| formula | symmetry | system | method | remark | result |
|---|---|---|---|---|---|
| NaTl-type LiCd | Fd-3m | - | PBEsol+D3(BJ) | - | minimum optical phonon frequency ω_min at the Γ point (imaginary modes negative) 135.9 cm-1 |
| La2AuAl3Si3 | Amm2 | at 1 gigapascals | DFT (PBEsol) | - | unit cell dimension a 4.098 Å; lattice parameter b 3.980 Å; unit-cell edge length c 23.27 Å; crystallographic density Dx 5.599 g cm⁻³; mean distance to the closest neighbouring atom 2.608 Å; average first-shell bond length around the Al site 2.724 Å |
| Zr2N2O | I4/mmm | - | SevenNet-0 (machine-learned potential) | - | bulk elastic modulus 132 GPa |
| Ge5Si | P3m1 | at 1.5 gigapascals | Tersoff (force field) | without LO-TO splitting | highest-frequency Γ mode without LO–TO splitting 435 cm-1 |
| SbTaBr8 | P2/m | - | PBE0@PBE | - | calculated bandgap energy 1.82 eV |
| Hf2Ti5IrSi8 | Pm | +2.4% (010) biaxial strain | r2SCAN meta-GGA | - | unit cell dimension a 6.615 Å; lattice parameter b 3.659 Å; unit-cell edge length c 10.28 Å; crystallographic density Dx 6.765 g cm⁻³; mean distance to the closest neighbouring atom 2.509 Å; minimum first-shell coordination distance d_min of Si 2.383 Å |
| BaMnPAs | I4/mmm | +1.6% (110) biaxial strain | PET-OMat-S (machine-learned potential) | - | ΔE vs. the undeformed cell 4.977 meV per atom; mean in-plane stress σ∥ (positive = tensile) 2.160 GPa |
| TiNbGe2 | Amm2 | - | r²SCAN+rVV10 | - | DOS at the Fermi level 0.387 states/eV per atom; Fermi velocity averaged over the Fermi surface 6.431 10⁵ m/s |
| Bi3SbSeTe5 | Cm | +2% (100) biaxial strain | PBE+D3(BJ) | - | ΔE vs. the undeformed cell 5.082 meV per atom; mean in-plane stress σ∥ (positive = tensile) 1.245 GPa |
| LaSb5O12 | R-3m | +1.2% biaxial strain in the (0001) plane | revPBE | doubtful | hole effective mass (harmonic mean over directions) 2.626 m_0 |
| VZrTi2Si8 | Amm2 | - | r²SCAN+SOC | - | mean density of states in a window of roughly ±0.4 eV centred on EF 0.348 states/eV per atom |
| La2MoO6 | I-42m | - | DFT (PBEsol) | - | E_f -2.96 eV atom⁻¹ |
| SnGeTe2 | R-3m | +0.8% (0001) biaxial strain | r2SCAN meta-GGA | - | volume 29.7 Å³/atom |
| In2Ga2SSe3 | P3m1 | +2% (0001) biaxial strain | PET-MAD-S 1.6+D3(BJ) (machine-learned potential) | - | volume 26.7 Å³/atom |
| MgCu2 | Fd-3m | - | r2SCAN meta-GGA | - | minimum optical phonon frequency ω_min at the Γ point (imaginary modes negative) 113.9 cm-1 |
| CdIn2SiO6 | P-6m2 | - | DFT (PBE) | - | crystallographic density Dx 5.805 g cm⁻³; mean distance to the closest neighbouring atom 1.959 Å; unit cell dimension a 3.494 Å; unit-cell edge length c 12.61 Å; average Si-site bond length (5 nearest neighbors) 1.872 Å |